Computed values

| crystal | system | method | remark | result |
|---|---|---|---|---|
| cell of 16 MgO formula units in the NaCl structure with 2 Be substituting for Mg | lowest arrangement found, stress-free, space group Cc | r2SCAN+rVV10 | not checked against measurements | effective coordination number (ECN) of beryllium 3; max. Be displacement from ideal site 0.65 Å; max. O displacement from ideal site 0.21 Å |
| HfO$_2$ with the monoclinic P21/c structure, Be acceptors on 3.12% of the cation sublattice, O-site vacancies (1.56%) providing charge compensation | -2% biaxial strain relative to the polar phase's (001) plane, lowest-energy orientation for this phase, one Hf$_{31}$BeO$_{63}$ SQS cell | r2SCAN+rVV10 | - | effective CN of Be 2.9; mean interatomic distance from Be to its bonded neighbors 1.564 Å; effective CN of Hf 6.6; mean interatomic distance from Hf to its bonded neighbors 2.106 Å; effective CN of O 3.2; mean interatomic distance from O to its bonded neighbors 2.079 Å |
| rock-salt MgO with 1 Be for Mg in 16 formula units | (001) film clamped to the lattice of NbN, space group Cm | r2SCAN+rVV10 | not checked against measurements | effective coordination number (ECN) of beryllium 3; max. Be displacement from ideal site 0.76 Å; max. O displacement from ideal site 0.18 Å |
| beryllium-doped Hf$_{0.5}$Zr$_{0.5}$O$_2$ in the polar Pca2_1 phase, Be on 3.12% of cation sites with compensating V_O on 1.56% of O sites | (001) layer biaxially strained by +2%, one Zr$_{16}$Hf$_{15}$BeO$_{63}$ quasirandom cell, no configurational averaging | r2SCAN+rVV10 | - | effective CN of Be 3.0; mean interatomic distance from Be to its bonded neighbors 1.570 Å; effective CN of Hf 6.5; mean interatomic distance from Hf to its bonded neighbors 2.138 Å; effective CN of Zr 6.5; mean interatomic distance from Zr to its bonded neighbors 2.152 Å |